First-principles data

Q: What does HSE06 with spin–orbit coupling give for the InAs/Al0.5625Ga0.4375As0.5Sb0.5 interface, pseudomorphic on InP(001)?
A: The conduction band offset ΔE_c (positive if lower in InAs) is 1.22 eV, the valence band offset ΔE_v (positive if lower in Al0.5625Ga0.4375As0.5Sb0.5) is -0.00672 eV, the computed band gap E_g of InAs is 0.319 eV and the computed band gap E_g of Al0.5625Ga0.4375As0.5Sb0.5 is 1.53 eV.

Task: estimate the HSE06 with spin–orbit coupling result for the In0.375Al0.625P0.9375Sb0.0625/Hg0.3125Zn0.6875S0.4375Te0.5625 interface, pseudomorphic on In0.3125Ga0.6875As(110) (remark: this method failed a lab check: barrier for electrons).
Answer: conduction band offset ΔE_c (positive if lower in In0.375Al0.625P0.9375Sb0.0625) -0.400 eV

Q: What does HSE06 with spin–orbit coupling give for the InxGa1−xAs (x = 0.5625)/In0.4375Al0.1875Ga0.375As interface, pseudomorphic on InP(001)?
A: The conduction band offset ΔE_c (positive if lower in In0.5625Ga0.4375As) is 0.224 eV, the valence band offset ΔE_v (positive if lower in In0.4375Al0.1875Ga0.375As) is 0.0930 eV, the computed band gap E_g of In0.5625Ga0.4375As is 0.601 eV and the computed band gap E_g of In0.4375Al0.1875Ga0.375As is 0.918 eV.

Task: estimate the HSE06 with spin–orbit coupling result for Ge0.875Sn0.125/Si0.875Sn0.125 on Ge0.9Sn0.1(110).
Answer: conduction band offset ΔE_c (positive if lower in Ge0.875Sn0.125) -0.0958 eV, valence band offset ΔE_v (positive if lower in Si0.875Sn0.125) 0.477 eV, computed band gap E_g of Ge0.875Sn0.125 0.295 eV and computed band gap E_g of Si0.875Sn0.125 0.677 eV

Task: estimate the a dielectric-dependent hybrid with spin–orbit coupling result for β-Al0.25In0.25Ga1.5O3/β-Al1.5Ga0.5O3 on β-Al0.75Ga1.25O3(010).
Answer: conduction band offset ΔE_c (positive if lower in β-Al0.25In0.25Ga1.5O3) 1.60 eV, computed band gap E_g of β-Al0.25In0.25Ga1.5O3 5.09 eV and computed band gap E_g of β-Al1.5Ga0.5O3 6.86 eV

Q: What does HSE06 with spin–orbit coupling give for the HgxCd1−xTe (x = 0.25)/CdTe interface, pseudomorphic on Zn0.5625Cd0.4375Te(001)?
A: The conduction band offset ΔE_c (positive if lower in Hg0.25Cd0.75Te) is 0.340 eV, the valence band offset ΔE_v (positive if lower in CdTe) is 0.122 eV, the computed band gap E_g of Hg0.25Cd0.75Te is 0.750 eV and the computed band gap E_g of CdTe is 1.21 eV.

Task: estimate the a dielectric-dependent hybrid with spin–orbit coupling result for the CaSnO3/PbTiO3 interface, pseudomorphic on BaHf0.25Ti0.75O3(001) (remark: this method failed a lab check: barrier for electrons).
Answer: conduction band offset ΔE_c (positive if lower in CaSnO3) -0.420 eV

Q: What does a dielectric-dependent hybrid with spin–orbit coupling give for CaSnO3/PbTiO3 on LaAl0.5Sc0.5O3(001) (remark: this method failed a lab check: barrier for electrons)?
A: The conduction band offset ΔE_c (positive if lower in CaSnO3) is -0.787 eV.